Computed values

•Si≡C3 defect near the SiO2/4H-SiC(11-20) interface, 0.8 Å into the 4H-SiC from interface 1 | DFT-HSE06 (remark: one site in one model; this method failed its lab check) | transition level above valence band of amorphous SiO2 (0/-1) 5.23 eV | transition level below conduction band of amorphous SiO2 (0/-1) 2.25 eV